First-principles data

| Formula | Symmetry | Case | Functional | Remark | Result |
|---|---|---|---|---|---|
| cubic Ba2RuFeO6 | Fm-3m | Ir-for-Fe substitution (Ir_Fe), 1 in every 4 substituted | GGA-PBEsol | not the ground state | DOS spin polarization near E_F 33.41 %; largest atomic spin magnetic moment 3.517 μ_B |
| Ag2IrF6 | P-31m | neutral Ag vacancy, 27-atom cell | r²SCAN | doubtful | DOS spin polarization near E_F -78.55 % |
| YbRu2Si2 | - | (100) film, about 8 Å thick, with Fe for the outermost Ru | HSE | - | DOS spin polarization near E_F -23.41 %; largest atomic spin magnetic moment 2.760 μ_B |
| tetragonal Mn4Co3Ni(100) surface | I4/mmm | film 4.0 angstroms in thickness | GGA-PBEsol | doubtful | DOS spin polarization near E_F 45.58 % |
| spinel Mg2VO4 | - | Ni-for-vanadium substitution (Ni_V), 1 in every 4 substituted | HSE | - | DOS spin polarization near E_F -13.17 %; net spin magnetisation per cell 5 μ_B; largest atomic spin magnetic moment 2.119 μ_B |
| cubic MgCu4Bi | F-43m | Mn-for-Cu substitution (Mn_Cu), 1 in every 16 substituted | r²SCAN | - | DOS spin polarization near E_F -3.24 %; net spin magnetisation per cell 4.319 μ_B; largest atomic spin magnetic moment 4.055 μ_B |
| EuIn4 | - | (110) surface slab, ~9 Å thick, outermost In replaced by Sn | HISS | - | DOS spin polarization near E_F 0.53 %; largest atomic spin magnetic moment 7.026 μ_B |
| tetragonal NpOS | P4/nmm | P-for-S substitution (P_S), 1 in every 8 substituted | HSE | doubtful | DOS spin polarization near E_F 96.44 % |